DFT results

| formula | space group | functional | remark | result |
|---|---|---|---|---|
| rhombohedral PrAu3Al7 | R-3c | r2SCAN meta-GGA | - | colour CIELAB (L*) 81; colour CIELAB (a*) 0.00; colour CIELAB (b*) 2; colour CIELAB (C*) 2 |
| Sc6NiRu | I4/mmm | r2SCAN meta-GGA | - | permittivity at 633 nm (ε1) 0.43; permittivity at 633 nm (ε2) 13 |
| rhombohedral HfTa$_2$Nb$_2$ | R$\bar{3}$m | r2SCAN meta-GGA | - | permittivity at 633 nm (ε1) -6.7; permittivity at 633 nm (ε2) 9.2 |
| orthorhombic CeY$_2$Pb$_7$ | Cmmm | r2SCAN meta-GGA | - | nearest neighbours (Pb–Pb) 3.22 Å; nearest neighbours (Y–Pb) 3.30 Å; nearest neighbours (Ce–Pb) 3.33 Å |
| orthorhombic Mo$_2$O$_4$(PO$_4$) | P2$_1$2$_1$2$_1$ | r2SCAN+U | - | states at the Fermi level per eV per atom of its element (Mo 4d) 0.23; states at the Fermi level per eV per atom of its element (P 3p) 0.004; states at the Fermi level per eV per atom of its element (O 2p) 0.033 |
| orthorhombic SrMg$_4$Ni | Pmma | r2SCAN meta-GGA | - | interband ε2 (0.5 eV) 92; interband ε2 (0.75 eV) 52; interband ε2 (1 eV) 29; interband ε2 (1.25 eV) 17; interband ε2 (1.5 eV) 16; interband ε2 (2 eV) 18 |
| tetragonal TiNi$_9$Zn$_2$ | P4/mmm | r2SCAN meta-GGA | - | unscreened plasma energy of free electrons 3.56 eV; least unscreened plasma energy over polarisations 2.52 eV; lowest plasmon 11.52 eV; plasmonic quality −ε1/ε2 at 633 nm 0.60; sunlight absorbed by an opaque piece 33 %; daylight through a 10 nm film 19 % |
| Pd5BiSe | P4/mmm | r2SCAN meta-GGA | - | shear modulus 23.5 GPa; Young's modulus 66.5 GPa; Poisson ratio 0.42; density 11.1 g/cm³; hydrostatic bulk modulus 133 GPa; universal anisotropy index 0.69 |
| cubic MnCoRhZn | F$\bar{4}$3m | r2SCAN meta-GGA | - | volume 13 Å³/atom |
| monoclinic C$_{12}$H$_{12}$Cl$_2$GaN | P2$_1$ | HSE06 hybrid DFT | - | computed least direct gap 3.94 eV; computed band gap with spin-orbit coupling 3.92 eV |
| K2AgInF6 | R-3 | r2SCAN meta-GGA | - | volume 17 Å³/atom |
| orthorhombic CsNaGeF$_6$ | Pbcm | r2SCAN meta-GGA | - | formation energy -3.0 eV/atom |
| orthorhombic LaPd$_2$Al$_5$ | Immm | r2SCAN meta-GGA | metallic, and in good metals electrons carry most of the heat | bulk over shear modulus 1.86; longitudinal sound speed 5.66 km/s; transverse sound speed 3.17 km/s; mean sound speed 3.52 km/s; Debye temperature 396 K; minimum lattice thermal conductivity 0.95 W/(m K) |
| hexagonal SrGa$_2$As$_2$ | P6$_3$/mmc | r2SCAN + SOC | - | valence spin splitting 0.00 meV; valence spin splitting coefficient α 0.00 eV Å; conduction spin splitting 0.00 meV; conduction spin splitting coefficient α 0.00 eV Å |
| CoAlCr4S8 | F-43m | r2SCAN meta-GGA | - | mean Bader basin volume (Co) 13.8 Å³; mean Bader basin volume (Al) 5.5 Å³; mean Bader basin volume (Cr) 9.6 Å³; mean Bader basin volume (S) 23.5 Å³ |
| tetragonal Y$_2$Pd$_9$Sn | P4/mmm | r2SCAN meta-GGA | - | resistivity times mean free path along worst axis 25.3 ×10⁻¹⁶ Ω m² |
| monoclinic NaLiZn$_2$Cl$_6$ | C2/c | r2SCAN+rVV10 | - | electrons per atom (filled shells, Zn 3d) 10; band centre from the valence band top (filled shells, Zn 3d) -5.13 eV; electrons per atom (filled shells, Cl 3p) 5.7; band centre from the valence band top (filled shells, Cl 3p) -1.61 eV |
| triclinic SrCu(SO$_4$)$_2$ | P$\bar{1}$ | r2SCAN+U | - | computed least direct gap 2.36 eV |
| monoclinic RuAsSe | P2$_1$/c | r2SCAN meta-GGA | - | electron density of states mass 2.0 m_e; effective density of conduction states at 300 K 7e+19 per cm³; distance to the next conduction band 0.27 eV; hole mass 1.1 m_e; hole density of states mass 1.9 m_e; effective density of valence states at 300 K 6.3e+19 per cm³ |
| monoclinic BaSb$_2$S$_4$ | Cc | r2SCAN+rVV10 | - | electron effective mass 0.91 m_e |
| tetragonal Fe$_6$CoAl | P4/mmm | r2SCAN meta-GGA | - | states at the Fermi level per eV per atom of its element (Fe 3d) 0.37; states at the Fermi level per eV per atom of its element (Co 3d) 0.12; states at the Fermi level per eV per atom of its element (Al 3p) 0.22 |
| Sr3Mg2 | P4/mbm | r2SCAN meta-GGA | - | nearest neighbours (Mg–Mg) 3.18 Å; nearest neighbours (Sr–Mg) 3.68 Å |
| rhombohedral BaPb$_4$Cl$_{10}$ | R$\bar{3}$m | r2SCAN+rVV10 shifted to the HSE06 gap | - | onset of direct absorption at 1 per μm 5.03 eV; computed onset above band gap 0.43 eV; onset of direct absorption at 10 per μm 5.20 eV; direct absorption at 589 nm 0.00 per μm; efficiency of an ideal solar cell 0.5 μm thick by direct absorption 0.0 % |
| C18H12F2O6 | P21/c | r2SCAN+rVV10 | - | nearest neighbours (C–H) 1.08 Å; nearest neighbours (C–C) 1.20 Å; nearest neighbours (C–O) 1.21 Å; nearest neighbours (C–F) 1.35 Å |